rhombohedral BaTiO3, substitutional Pd on the Ba site (PdBa), growth conditions chosen to minimise the dopant's formation energy, chemical potentials of -0.08 eV (Pd) and -5.79 eV (Ba) referenced to the elements
functional: r2SCAN with HSE06 band edges
remark: not checked against measurements
formation energy with Fermi level at valence band top (charge +2): -0.65 eV
formation energy with Fermi level at valence band top (charge +1): 0.56 eV
formation energy with Fermi level at valence band top (charge 0): 1.94 eV
formation energy with Fermi level at valence band top (charge -1): 4.64 eV
formation energy with Fermi level at valence band top (charge -2): 7.82 eV
formation energy with Fermi level in mid gap: 1.94 eV

monoclinic InAl7N8 (space group Cm), substitutional Li on the In site (LiIn), ordered alloy, μ(Li) = -0.84 eV, μ(In) = 0 eV, with μ = 0 for each pure element
functional: r2SCAN with HSE06 band edges + a polaron self-interaction correction
remark: not checked against measurements
formation energy with Fermi level at valence band top (charge -1): 4.40 eV

cristobalite-like GeSe2 (space group I-42d), substitutional Rh on the Ge site (RhGe), growth conditions chosen to minimise the dopant's formation energy, chemical potentials of -1.18 eV (Rh) and -0.49 eV (Ge) referenced to the elements
functional: r2SCAN+rVV10 with HSE06 band edges
remark: an unsure finite-size correction; not checked against measurements
formation energy with Fermi level at valence band top (charge -4): 9.84 eV
formation energy with Fermi level at valence band top (charge -5): 12.31 eV

HfO2 (space group Pca21), Li on Hf's site, in the growth that favours it most, with chemical potentials relative to the elements of -2.8 eV for Li and -9.15 eV for Hf
functional: r2SCAN with HSE06 band edges
remark: not checked against measurements
formation energy with Fermi level at valence band top (charge +3): 2.94 eV
formation energy with Fermi level at valence band top (charge +2): 4.00 eV

GaAlSb2 (space group P-4m2), Bi on Al's site, an ordered alloy, in the growth that favours it most, with chemical potentials relative to the elements of -0.03 eV for Bi and -0.48 eV for Al
functional: r2SCAN+rVV10 with HSE06 band edges
remark: not checked against measurements
formation energy with Fermi level at valence band top (charge +2): 0.67 eV
formation energy with Fermi level at valence band top (charge +1): 0.84 eV
formation energy with Fermi level at valence band top (charge 0): 1.46 eV
formation energy with Fermi level at valence band top (charge -1): 3.12 eV
formation energy with Fermi level at valence band top (charge -2): 4.54 eV
formation energy with Fermi level in mid gap: 1.39 eV

rhombohedral ZnInGaO4 (space group R3m), substitutional Ca on the In site (CaIn), growth conditions chosen to minimise the dopant's formation energy, chemical potentials of -5.47 eV (Ca) and -2.98 eV (In) referenced to the elements
functional: r2SCAN with HSE06 band edges
remark: not checked against measurements
formation energy with Fermi level at valence band top (charge +1): 2.03 eV

orthorhombic Ta3N5 (space group Cmcm), F at an interstitial site (F_i), F chemical potential of -3.83 eV relative to its elemental reference
functional: r2SCAN with HSE06 band edges
remark: a lower state may be missing; not checked against measurements
formation energy with Fermi level at valence band top (charge +4): -0.91 eV

rhombohedral LaAlO3 (space group R-3c), Ru at an interstitial site (Ru_i), under the most favourable growth conditions for the dopant, Δμ_Ru = 0 eV relative to the elemental phase
functional: r2SCAN with HSE06 band edges
remark: a lower state may be missing; not checked against measurements
formation energy with Fermi level at valence band top (charge +3): 1.10 eV
formation energy with Fermi level at valence band top (charge +2): 2.45 eV
formation energy with Fermi level at valence band top (charge +1): 4.44 eV
formation energy with Fermi level at valence band top (charge 0): 7.33 eV
formation energy with Fermi level in mid gap: 7.10 eV

BiSbTe3 (space group P2/m), Si on Sb's site, an ordered alloy, in the growth that favours it most, with chemical potentials relative to the elements of -0.42 eV for Si and -0.33 eV for Sb
functional: r2SCAN+rVV10 with HSE06 band edges
remark: an unsure finite-size correction; not checked against measurements
formation energy with Fermi level at valence band top (charge +1): 1.00 eV
formation energy with Fermi level at valence band top (charge -1): 1.21 eV
formation energy with Fermi level in mid gap: 0.90 eV

MgZnO2 (space group Pmc21), As on Mg's site, an ordered alloy, in the growth that favours it most, with chemical potentials relative to the elements of 0 eV for As and -3.64 eV for Mg
functional: r2SCAN with HSE06 band edges
remark: the host itself is unstable; the chemical potentials are unsure; not checked against measurements
formation energy with Fermi level at valence band top (charge +2): -2.75 eV
formation energy with Fermi level at valence band top (charge +1): -1.24 eV
formation energy with Fermi level in mid gap: 0.69 eV

MgZn3Se4 (space group P-43m), Be on Mg's site, an ordered alloy, in the growth that favours it most, with chemical potentials relative to the elements of -0.17 eV for Be and -1.24 eV for Mg
functional: r2SCAN with HSE06 band edges
remark: not checked against measurements
formation energy with Fermi level at valence band top (charge +2): 0.60 eV
formation energy with Fermi level at valence band top (charge 0): 0.09 eV
formation energy with Fermi level in mid gap: 0.09 eV

triclinic Ge4Se3S (space group P-1), P at an interstitial site (P_i), ordered alloy, under the most favorable growth conditions for the defect, Δμ_P = -0.09 eV relative to the elemental phase
functional: r2SCAN+rVV10 with HSE06 band edges
remark: a lower state may be missing; not checked against measurements
formation energy with Fermi level at valence band top (charge +3): 1.39 eV
formation energy with Fermi level at valence band top (charge +2): 1.46 eV
formation energy with Fermi level at valence band top (charge +1): 1.64 eV
formation energy with Fermi level at valence band top (charge 0): 1.79 eV
formation energy with Fermi level at valence band top (charge -1): 1.83 eV
formation energy with Fermi level at valence band top (charge -3): 5.60 eV

GaAl3P4 (space group P-43m), Ca on Ga's site, an ordered alloy, in the growth that favours it most, with chemical potentials relative to the elements of -2.4 eV for Ca and -0.81 eV for Ga
functional: r2SCAN with HSE06 band edges
remark: not converged with the cell's size; not checked against measurements
formation energy with Fermi level at valence band top (charge 0): 2.78 eV
formation energy with Fermi level at valence band top (charge -1): 3.30 eV
formation energy with Fermi level in mid gap: 2.14 eV

clausthalite (PbSe), substitutional Br on the Se site (BrSe), growth conditions chosen to minimise the dopant's formation energy, chemical potentials of -1.58 eV (Br) and -1.33 eV (Se) referenced to the elements
functional: r2SCAN+rVV10 with HSE06 band edges + a hydrogenic model with r2SCAN's band mass
remark: not checked against measurements
formation energy with Fermi level at valence band top (charge 0): 0.26 eV

diamond-cubic Ge (space group Fd-3m), I on Ge's site, with the pure elements as reservoirs
functional: HSE06
remark: an unsure finite-size correction; not checked against measurements
formation energy with Fermi level at valence band top (charge -1): 4.53 eV

cubic Ga3AlP4 (space group P-43m), substitutional C on the Ga site (CGa), ordered phase of the alloy, optimal growth conditions for incorporation, chemical potentials of 0 eV (C) and -1.05 eV (Ga) relative to their elemental references
functional: r2SCAN with HSE06 band edges
remark: not checked against measurements
formation energy with Fermi level at valence band top (charge +1): 2.51 eV
formation energy with Fermi level at valence band top (charge 0): 3.90 eV
formation energy with Fermi level at valence band top (charge -1): 5.43 eV
formation energy with Fermi level in mid gap: 3.65 eV